Simulation summary

rev-vdW-DF2 predicts that GeCl4/Rh(111), clean surface (coverage 1.01 per nm², reacted: split into Ge (on Rh) and 4 × Cl (on Rh), 4 Ge-Cl bonds opened) has a shortest bond from adsorbate Ge to surface Rh of 2.38 Å.